DFT results

Task: estimate the r2SCAN+rVV10 result for Y4GeSbTe2 in P2/m.
Answer: L* (CIELAB colour) 67, a* value -1, color parameter b* 5 and C* value in CIELAB color space 5

Task: estimate the r²SCAN result for Mg2AgAu in P4/mmm.
Answer: minimum Mg–Au interatomic distance 2.82 Å and minimum Mg–Ag interatomic distance 2.87 Å

Task: estimate the r2SCAN+rVV10 shifted to the HSE06 gap result for C14H20O5 in P2_1.
Answer: long-wavelength refractive index 1.67, clamped-ion dielectric permittivity ε(∞) 2.78, refractive index at 589 nm 1.69, double refraction at long wavelengths 0.101, Δn(589 nm) 0.114 and V-number 40

Task: estimate the r2SCAN+rVV10 shifted to the HSE06 gap result for RbSrNpBr6 in P-31c.
Answer: n_⊥c (λ = 589 nm) 1.70 and c-axis refractive index at 589 nm 1.68

Q: What does HSE06 give for Sr2CaAs2 in Ibam?
A: The calculated minimum direct band gap is 1.92 eV and the calculated energy gap including spin-orbit interaction is 1.63 eV.

Q: What does HSE06 give for K2LiOCl in P4/mmm?
A: The calculated minimum direct band gap is 3.96 eV and the calculated energy gap including spin-orbit interaction is 3.66 eV.

Q: What does r²SCAN give for GdBiCu2O2Se2 in P4mm?
A: The separation of the two highest valence bands in the VBM spin channel is 0.00 eV.

Task: estimate the r2SCAN+U+rVV10 result for Fe(NH3)2C2O4 in C2/c.
Answer: E_f -0.86 eV atom⁻¹

Q: What does r²SCAN give for C16H13BrFN3O2S in P-1?
A: The r2SCAN-calculated gap in the absence of spin-orbit effects is 2.25 eV.

Q: What does r²SCAN give for Yb3Al5O12 in Ia-3d?
A: The Bader partial charge averaged over Yb sites is 2.17 e, the Bader partial charge averaged over Al sites is 2.57 e and the Bader partial charge averaged over O sites is -1.62 e.

Task: estimate the HSE06 result for K2AgPu2S6 in C2/m.
Answer: calculated bandgap 0.72 eV

Q: What does r2SCAN+U give for Am2Ti3O8 in C2/m?
A: The Am-site μ_spin magnitude (incl. SOC) is 5.53 μB, the Ti-site μ_spin magnitude (incl. SOC) is 0.28 μB and the net μ_spin (SOC) is 13.69 μB per formula unit.

Task: estimate the r²SCAN result for La2CoGaC in P4/mmm.
Answer: minimum Co–C interatomic distance 1.83 Å, minimum La–C interatomic distance 2.71 Å and minimum La–Ga interatomic distance 3.27 Å

Q: What does HSE06 give for Rb2Th(AsO4)2 in P2_1/c?
A: The calculated bandgap is 6.16 eV.

Q: What does r2SCAN+rVV10 give for SrInSnBi in Pmmm?
A: The minimum In–Sn interatomic distance is 3.43 Å and the minimum Sr–Bi interatomic distance is 3.43 Å.

Q: What does r²SCAN give for SrAuZnGe2 in I-4m2?
A: The L* (CIELAB colour) is 74, the a* value is 1, the color parameter b* is -7 and the C* value in CIELAB color space is 7.

Q: What does r²SCAN give for NaSnO(AsO4) in C2/c?
A: The m* of holes at 6° from the c-axis is 2.4 m0, the hole eff. mass (6° from bc-plane normal) is 8.0 m0 and the hole effective mass along b is 19 m0.

Task: estimate the r²SCAN result for CaZrAl4 in F-43m.
Answer: DOS at E_F 0.68 per eV per atom

Task: estimate the HSE06 result for SrSc2S3 in P-3m1.
Answer: calculated bandgap 0.00 eV

Q: What does r²SCAN give for HfZn8 in I4/mmm?
A: The width of the hyperbolic region is 0.00 eV and the average interband ε₂ between 800 and 2500 nm is 45.

Q: What does r²SCAN give for Y2Ni2SiC in Immm?
A: The electron occupation of the 4d subshell per yttrium atom is 2.0, the occupied Y 4d band center relative to the Fermi level is -2.65 eV, the electron occupation of the 3d subshell per nickel atom is 8.8, the occupied Ni 3d band center relative to the Fermi level is -2.68 eV, the electron occupation of the 3p subshell per silicon atom is 3.2 and the occupied Si 3p band center relative to the Fermi level is -3.37 eV.

Task: estimate the r2SCAN+U shifted to the HSE06 gap result for NaBa2Ni3O6 in C2/m.
Answer: refractive index n for 589 nm light polarised almost normal to the a–b plane 2.49, index of refraction for b-polarized light (589 nm) 2.28 and n (λ = 589 nm, E at 6° to a) 2.58

Task: estimate the r²SCAN result for BaCaMnS3 in Pnma.
Answer: separation of the two highest valence bands in the VBM spin channel 0.00 eV

Task: estimate the r²SCAN result for Bi14MoO24 in I4/m.
Answer: average volume per atom 16.4 Å³ per atom